{"formula": "ordered CdS0.75Se0.25", "sg": "Amm2, orthorhombic", "xc": "PBE+D3", "formation energy [eV atom⁻¹]": -0.7}
{"formula": "Lu2ScAlO6", "sg": "R3, rhombohedral", "xc": "BLYP", "formation energy [eV atom⁻¹]": -3.5}
{"formula": "ordered SrZr0.5Ti0.5O3", "sg": "P4mm, tetragonal", "xc": "DFT-PBEsol", "formation energy [eV atom⁻¹]": -3.3}
{"formula": "HfNb2MnP2", "sg": "Pmn21, orthorhombic", "xc": "DFT-PBE", "remark": "doubtful: it includes the strain energy of another functional's geometry", "formation energy [eV atom⁻¹]": -0.7}
{"formula": "HfMoFe2Sb2", "sg": "R3m, rhombohedral", "xc": "PET-OMat-S (machine-learned potential)", "formation energy [eV atom⁻¹]": -0.2}
{"formula": "L12 lanthanum tristannide", "observed": "formation enthalpy -253.6 kJ/mol", "xc": "PET-OMat-S (machine-learned potential)", "formation energy [eV atom⁻¹]": -0.6}
{"formula": "ordered AlP0.25As0.75", "sg": "Pmm2, orthorhombic", "xc": "PBE+D3(BJ)", "formation energy [eV atom⁻¹]": -0.5}
{"formula": "La2SeO6", "sg": "C2/c, monoclinic", "xc": "PBE+D3", "remark": "doubtful: it includes the strain energy of another functional's geometry", "formation energy [eV atom⁻¹]": -2.4}
{"formula": "ordered In0.6Ga0.4P0.4As0.6", "sg": "Imm2, orthorhombic", "xc": "DFT-PBE", "remark": "doubtful: it includes the strain energy of another functional's geometry", "formation energy [eV atom⁻¹]": -0.3}
{"formula": "YSc3InN5", "sg": "Imm2, orthorhombic", "xc": "DFT-PBE", "remark": "doubtful: it includes the strain energy of another functional's geometry", "formation energy [eV atom⁻¹]": -1.4}
{"formula": "ordered Ge0.5Si0.5O2", "sg": "P2, monoclinic", "xc": "DFT-r2SCAN", "formation energy [eV atom⁻¹]": -2.4}
{"formula": "ordered In2Sc0.5Al0.5YN4", "sg": "P3m1, trigonal", "xc": "DFT-PBEsol", "formation energy [eV atom⁻¹]": -0.8}
{"formula": "Si2GeSn", "sg": "Cm", "xc": "DFT-PBE", "remark": "doubtful: it includes the strain energy of another functional's geometry", "formation energy [eV atom⁻¹]": 0.1}
{"formula": "ordered Ga0.5Sc1.5BN3", "sg": "Cm, monoclinic", "xc": "DFT-PBE", "formation energy [eV atom⁻¹]": -1.0}
{"formula": "As4S2OSe3", "case": "isolated sheet", "xc": "DFT-PBE", "formation energy [eV atom⁻¹]": -0.2}
{"formula": "Pt4NiPd3Si8", "sg": "Pm", "xc": "DFT-PBEsol", "formation energy [eV atom⁻¹]": -0.7}
{"formula": "HfZr2TiN2", "sg": "Amm2", "xc": "DFT-PBE", "formation energy [eV atom⁻¹]": -1.2}
{"formula": "Hf4Nb2CN5", "sg": "P3m1, trigonal", "xc": "SevenNet-l3i5 (machine-learned potential)", "formation energy [eV atom⁻¹]": -1.4}
{"formula": "Ag4TiS4", "sg": "I-42m", "xc": "DFT-PBEsol", "formation energy [eV atom⁻¹]": -0.5}
{"formula": "ordered Sc0.5Ga0.25Al0.25N", "sg": "P4/mmm, tetragonal", "xc": "MACE-MPA-0 (machine-learned potential)", "formation energy [eV atom⁻¹]": -1.2}
{"formula": "Li3PS2Se2", "sg": "Fmm2", "xc": "PET-OMAD-S (machine-learned potential)", "formation energy [eV atom⁻¹]": -0.8}
{"formula": "wurtzite cuprous chloride", "observed": "CuCl (F-43m): formation enthalpy -137.2 kJ/mol", "xc": "DFT-PBEsol", "remark": "doubtful: it includes the strain energy of another functional's geometry", "formation energy [eV atom⁻¹]": -0.4}
{"formula": "ScInO3", "sg": "R3c, rhombohedral", "xc": "DFT-r2SCAN", "formation energy [eV atom⁻¹]": -2.8}
{"formula": "VReSi4", "sg": "C2/m, monoclinic", "xc": "DFT-PBE", "formation energy [eV atom⁻¹]": -0.4}
{"formula": "ordered SnS1.5Se0.5", "sg": "Pm, monoclinic", "xc": "PBE+D3(BJ)", "formation energy [eV atom⁻¹]": -0.5}
{"formula": "ordered InSb0.75As0.25", "sg": "P-43m, cubic", "xc": "DFT-r2SCAN", "remark": "doubtful: it includes the strain energy of another functional's geometry", "formation energy [eV atom⁻¹]": -0.3}
{"formula": "GeSb2Te4 (GST124)", "sg": "R3m, rhombohedral", "case": "isolated sheet, 1-layer", "xc": "MACE-MPA-0 (machine-learned potential)", "remark": "doubtful: it includes the strain energy of another functional's geometry", "formation energy [eV atom⁻¹]": -0.1}
{"formula": "ordered WSe1.5Te0.5", "sg": "C2/m, monoclinic", "xc": "r2SCAN+D3(BJ)", "formation energy [eV atom⁻¹]": -0.5}
{"formula": "Bi2Te2Se", "sg": "R-3m, rhombohedral", "observed": "formation enthalpy -0.232 eV/atom", "xc": "rev-vdW-DF2", "remark": "doubtful: it includes the strain energy of another functional's geometry", "formation energy [eV atom⁻¹]": -0.3}
{"formula": "ordered PbS0.5Se0.5", "sg": "P3m1, trigonal", "xc": "DFT-PBEsol", "formation energy [eV atom⁻¹]": -0.4}
{"formula": "YScAl4N6", "sg": "Cm, monoclinic", "xc": "DFT (LDA)", "remark": "doubtful: it includes the strain energy of another functional's geometry", "formation energy [eV atom⁻¹]": -1.8}
{"formula": "SnSTe", "sg": "P3m1, trigonal", "case": "isolated sheet, 1-layer", "xc": "DFT (LDA)", "remark": "doubtful: it includes the strain energy of another functional's geometry", "formation energy [eV atom⁻¹]": -0.2}